According to HISS, Cr on Mg's site in MgO (Fm-3m) (net spin 2 μB at charge +2 and 3 μB at charge +1) has a mass-weighted displacement ΔQ between charge states +2 and +1 of 1.16 amu^½ Å and a maximum atomic displacement between charge states +2 and +1 of 0.11 Å.
According to HISS, a chromium dopant on an aluminum site (CrAl) in wurtzite aluminum nitride (net spin 4 μB at charge -1 and 5 μB at charge -2) has a mass-weighted displacement ΔQ between charge states -1 and -2 of 1.48 amu^½ Å and a maximum atomic displacement between charge states -1 and -2 of 0.22 Å.
At the HISS level, carbon in an interstitial position (C_i) in monoclinic zirconia (net spin 1 μB at charge -1 and 0 μB at charge -2, in a metastable form at charge -1) (remark: one charge is never the lowest (negative U)) shows a mass-weighted displacement ΔQ between charge states -1 and -2 of 2.30 amu^½ Å and a maximum atomic displacement between charge states -1 and -2 of 0.27 Å.
At the r²SCAN level, a fluorine dopant on an oxygen site paired with a barium dopant on a hafnium site (FO–BaHf) in monoclinic hafnium oxide (on the O site with 3 Hf neighbours at a mean 2.08 Å, net spin 1 μB at charge -2 and 0 μB at charge -3) (remark: it has rearranged away from the named sites; one charge is never the lowest (negative U); one charge would lose its carrier to a band) shows a mass-weighted displacement ΔQ between charge states -2 and -3 of 2.23 amu^½ Å and a maximum atomic displacement between charge states -2 and -3 of 0.11 Å.
According to HSE, an iron dopant on a titanium site (FeTi) in rutile titanium dioxide (net spin 4 μB at charge +2 and 3 μB at charge +1) (remark: one charge is never the lowest (negative U); the spin is unsure; depends on the cell's size) has a mass-weighted displacement ΔQ between charge states +2 and +1 of 2.61 amu^½ Å and a maximum atomic displacement between charge states +2 and +1 of 0.19 Å.
According to HSE, a vacant zinc site paired with a fluorine dopant on an oxygen site (VZn–FO) in zincite (zinc oxide) (net spin 2 μB at charge +1 and 1 μB at charge 0) has a mass-weighted displacement ΔQ between charge states +1 and 0 of 2.56 amu^½ Å and a maximum atomic displacement between charge states +1 and 0 of 0.16 Å.
According to r²SCAN, a vacant oxygen site paired with a zirconium dopant on a gallium site (VO–ZrGa) in monoclinic gallium oxide (on the Ga site with 6 O neighbours at a mean 2.00 Å and the O site with 4 Ga neighbours at a mean 2.01 Å, net spin 1 μB at charge +2 and 0 μB at charge +1, in a metastable form at charge +2 and +1) (remark: one charge is never the lowest (negative U); the pair isn't bound at some charges) has a mass-weighted displacement ΔQ between charge states +2 and +1 of 3.45 amu^½ Å and a maximum atomic displacement between charge states +2 and +1 of 0.31 Å.
According to HISS, an arsenic-on-gallium antisite defect (AsGa) in CuAu-I ordered In0.5Ga0.5As (net spin 0 μB at charge +2 and 1 μB at charge +1) has a mass-weighted displacement ΔQ between charge states +2 and +1 of 2.16 amu^½ Å and a maximum atomic displacement between charge states +2 and +1 of 0.11 Å.